Task: estimate the HSE06 result for H interstitial in amorphous In-Sn-O (In:Sn = 5:1) (site-averaged) (remark: a learned potential made the glass; not checked against measurements; some of its traps are shallow in r2SCAN, and may ionise in a larger cell).
Answer: reaction energy ΔE for converting the hydride to OH beside two trapped electrons in the -1 charge state -0.59 eV

Task: estimate the HSE06 result for H interstitial in amorphous In-Al-O (In:Al = 2:1) (site-averaged) (remark: a learned potential made the glass; not checked against measurements; some of its traps are shallow in r2SCAN, and may ionise in a larger cell).
Answer: reaction energy ΔE for converting the hydride to OH beside two trapped electrons in the -1 charge state -0.50 eV

Task: estimate the HSE06 (relaxed in HSE06) result for H interstitial in amorphous In-W-O (In:W = 14:1) (site-averaged) (remark: a learned potential made the glass; not checked against measurements; some of its traps are shallow in r2SCAN, and may ionise in a larger cell).
Answer: reaction energy ΔE for converting the hydride to OH beside two trapped electrons in the -1 charge state -0.65 eV

Q: What does r2SCAN give for interstitial H in amorphous In-Mg-Zn oxide (In:Mg:Zn = 3:1:2) (mean over sites) (remark: a learned potential made the glass; not checked against measurements; some of its traps are shallow in r2SCAN, and may ionise in a larger cell)?
A: The reaction energy ΔE for converting the hydride to OH beside two trapped electrons in the -1 charge state is -0.48 eV.